Within vdW-DF3-opt2, NbGa [Cmcm] is found to have a formation energy of -0.3 eV atom⁻¹.
Within SevenNet-0 (machine-learned potential), ordered GaP₀.₆Sb₀.₄ [R3m] (remark: without LO-TO splitting) is found to have a highest optical phonon frequency at Γ of 340 cm^-1.
hexagonal BaBr₂ was studied in r2SCAN+D3(BJ)-ATM, where its static relative permittivity equals 11.
Within M08-SO, In₂Ba₃O₆ [I4/mmm] (under biaxial strain of -1% in the (110) plane) is found to have a calculated lowest direct bandgap of 5.051 eV.
GaRh₂CaSi [I4mm] was studied in HSE06, where its elastic stiffness constant C33 equals 150.1 GPa, its elastic stiffness constant C44 equals 54.23 GPa, its ν (Hill average) equals 0.269, its isotropic aggregate V_P equals 5.362 km/s, its transverse acoustic velocity v_T in polycrystalline form equals 3.015 km/s and its Debye characteristic temperature from elastic data equals 385.5 K.
InAlN2 [P3m1] (-1.6% uniaxial strain along [1-100]) was studied in PET-MAD-S 1.6 (machine-learned potential), where its atomic volume equals 13 A^3/atom.
MnSr₂O₃ [Immm] (-0.5% [010] uniaxial strain) was studied in r2SCAN, where its unit-cell parameter a equals 3.581 Å, its b lattice parameter equals 3.874 Å, its c equals 12.70 Å, its density ρ equals 5.242 g/cm^3, its mean nearest-neighbour (NN) spacing equals 2.138 Å and its shortest bond length from O to its first coordination sphere equals 1.937 Å.
Al₄FeNi₃ [P4/mmm] was studied in HSE06 (remark: without LO-TO splitting), where its highest optical phonon frequency at Γ equals 402 cm^-1.
Ag₂Mg₂Ca [I4/mmm] was studied in PBEsol, where its elastic stiffness constant C33 equals 83.76 GPa, its elastic stiffness constant C44 equals 19.15 GPa and its ν (Hill average) equals 0.376.
F [Cmce] (at 1 GPa) was studied in LDA, where its wavenumber of the lowest-lying optical phonon at the Brillouin zone centre (negative if imaginary) equals 71.11 cm^-1.
Mo₄VNb [Cmmm] was studied in HSE06, where its formation energy equals -0.1 eV atom⁻¹.
ZrBaN₂O₈ [P3̄m1] was studied in HSE06, where its calculated band gap E_g equals 4.8 eV.